Calculated properties

monoclinic Hf1 O4 Zr1 (Pc), Hᵢ–F_O center, polar orthorhombic phase, Hf and Zr in alternate (001) planes, charge -1, spin 1/2, on the O site with 1 Hf and 2 Zr at a mean 2.11 Å, about C1 symmetry, nucleus: O with 2 Zr at 2.06 to 2.17 Å and 1 Hf at 2.11 Å, 3.71 Å from the atom with the most spin by PBEsol on HSE06 geometries (remark: this charge is never the stable one) → isotropic ¹⁷O hyperfine constant A_iso -1.30 MHz, b(¹⁷O) in A∥ = a + 2b -2.97 MHz, oxygen-17 quadrupole coupling constant (QCC) 1.24 MHz, Voronoi atomic spin population ρ 0.039 electrons
baddeleyite-type HfO₂, Nᵢ–Si_Hf center, charge 0, spin 1/2, about C1 symmetry, nucleus: O with 1 N at 1.33 Å and 2 Hf at 2.14 to 2.15 Å, 1.33 Å from the atom with the most spin by DD-PBE0 on HSE06 geometries (remark: this charge is never the stable one) → isotropic ¹⁷O hyperfine constant A_iso -12.6 MHz, b(¹⁷O) in A∥ = a + 2b -32.6 MHz, Voronoi atomic spin population ρ 0.180 electrons
α-quartz SiO₂, N_O–Ge_Si center, charge 0, spin 1/2, about C1 symmetry, nucleus: O with 2 Si at 1.61 Å, 3.13 Å from the atom with the most spin by PBEsol on HSE06 geometries → isotropic ¹⁷O hyperfine constant A_iso -1.42 MHz, b(¹⁷O) in A∥ = a + 2b -1.01 MHz, oxygen-17 quadrupole coupling constant (QCC) -5.22 MHz, Voronoi atomic spin population ρ 0.005 electrons
α-Al₂O₃, Hᵢ–N_O center, charge -1, spin 1/2, about C1 symmetry, nucleus: O with 4 Al at 1.87 to 1.99 Å and 1 H at 2.04 Å, 2.04 Å from the atom with the most spin by DD-PBE0 on HSE06 geometries (remark: this charge is never the stable one) → isotropic ¹⁷O hyperfine constant A_iso -40.7 MHz, b(¹⁷O) in A∥ = a + 2b -9.34 MHz, oxygen-17 quadrupole coupling constant (QCC) 2.28 MHz, Voronoi atomic spin population ρ 0.050 electrons
anatase TiO2 (I41/amd), Mg on Ti's site, charge -1, spin 1/2, about C2v symmetry, nucleus: O with 2 Ti at 2.07 Å and 1 Mg at 2.18 Å, with the most spin by HSE06 (remark: this charge is never the stable one) → isotropic ¹⁷O hyperfine constant A_iso -49.0 MHz, b(¹⁷O) in A∥ = a + 2b -131 MHz, oxygen-17 quadrupole coupling constant (QCC) -14.8 MHz, EFG asymmetry parameter η 0.30, Voronoi atomic spin population ρ 0.894 electrons, s-orbital spin population in the atom's PAW sphere 0.013 electrons
monoclinic Ga1 In1 O4 Zn1 (P2/m), Pt_Ga defect, Ga and Zn ordered in rows, charge +2, spin 1/2, about C1 symmetry, nucleus: O with 1 Pt at 1.91 Å, 1 Ga at 1.93 Å and 1 Zn at 2.13 Å, 1.91 Å from the atom with the most spin by r2SCAN on HSE06 geometries (remark: in a test radical the isotropic part was over 25% off the all-electron value) → isotropic ¹⁷O hyperfine constant A_iso -45.5 MHz, b(¹⁷O) in A∥ = a + 2b -22.3 MHz
monoclinic ZrO₂, Cu_Zr defect, charge +1, spin 1, about C1 symmetry, nucleus: O with 1 Cu at 1.84 Å and 2 Zr at 2.36 to 2.44 Å, with the most spin by PBEsol on HSE06 geometries (remark: a lower, rearranged state exists) → isotropic ¹⁷O hyperfine constant A_iso -12.8 MHz, b(¹⁷O) in A∥ = a + 2b -32.9 MHz, oxygen-17 quadrupole coupling constant (QCC) -3.93 MHz, Voronoi atomic spin population ρ 0.563 electrons
beta-Si3N4 (P63/m), Mg on Si's site next to O on N's site, charge +1, spin 1, on the N site with 3 Si at a mean 1.74 Å, about C1 symmetry, nucleus: O with 2 Si at 1.68 to 1.71 Å and 1 Mg at 1.94 Å, part of the defect, 3.24 Å from the atom with the most spin by DD-PBE0 on HSE06 geometries → isotropic ¹⁷O hyperfine constant A_iso 0.69 MHz, b(¹⁷O) in A∥ = a + 2b -0.19 MHz, oxygen-17 quadrupole coupling constant (QCC) -5.24 MHz, Voronoi atomic spin population ρ 0.001 electrons
4H-SiC (P6₃mc), Oᵢ–Cᵢ center, 4H polytype, charge +1, spin 1/2, about Cs symmetry, nucleus: O with 1 C at 1.46 Å and 2 Si at 1.67 to 1.74 Å, part of the defect, 2.18 Å from the atom with the most spin by DD-PBE0 on HSE06 geometries → isotropic ¹⁷O hyperfine constant A_iso 2.21 MHz, b(¹⁷O) in A∥ = a + 2b -0.35 MHz, oxygen-17 quadrupole coupling constant (QCC) 7.19 MHz, Voronoi atomic spin population ρ 0.005 electrons
wurtzite ZnO (P6₃mc), Ag_Zn defect, charge +1, spin 1, about Cs symmetry, nucleus: O with 3 Zn at 2.02 Å and 1 Ag at 2.13 Å, 2.13 Å from the atom with the most spin, mean of 2 alike by PBEsol on HSE06 geometries → isotropic ¹⁷O hyperfine constant A_iso -13.9 MHz, b(¹⁷O) in A∥ = a + 2b -16.5 MHz, oxygen-17 quadrupole coupling constant (QCC) -3.19 MHz, Voronoi atomic spin population ρ 0.245 electrons
monoclinic Ga₂O₃, As_O defect, charge 0, spin 1/2, on the O site with 3 Ga at a mean 1.91 Å, about Cs symmetry, nucleus: O with 4 Ga at 1.84 to 2.19 Å, 2.94 Å from the atom with the most spin by PBEsol on HSE06 geometries (remark: this charge is never the stable one) → isotropic ¹⁷O hyperfine constant A_iso -21.4 MHz, b(¹⁷O) in A∥ = a + 2b -5.17 MHz, oxygen-17 quadrupole coupling constant (QCC) -2.32 MHz, Voronoi atomic spin population ρ 0.033 electrons